Calculated properties

Within hybrid DFT (HSE06), LiBSe2 (I-42d) is found to have a theoretical energy gap of 2.9 eV. Within hybrid DFT (HSE06), TaPt2 (Immm) is found to have a B0 of 280 GPa. Within DFT-PBEsol, Pd4CuSi3 (palladium copper silicide) (P4/mmm) is found to have a density of states within about 0.2 eV of the Fermi energy of 0.366 states/eV per atom. Within hybrid DFT (HSE06), Ca2Zn2SiGe (P-6m2) is found to have a density of states within about 0.2 eV of the Fermi energy of 0.123 states/eV per atom. Li2TlAlSe4 (lithium thallium aluminum selenide) (I-4) was studied in PET-OMAD-S (machine-learned potential), where its B0 equals 34 GPa. Within DFT (r2SCAN), intermetallic HfTiAu (P4/nmm) is found to have a lowest optical phonon frequency at Γ (imaginary shown as negative) of 63.03 cm-1. Within DFT (LDA), K3BrCl2F6 (C2/m) is found to have a me* of 1.12 m₀. Within PET-OMat-S (machine-learned potential), Li9NSe3 (Pm-3m) is found to have a B0 of 40 GPa.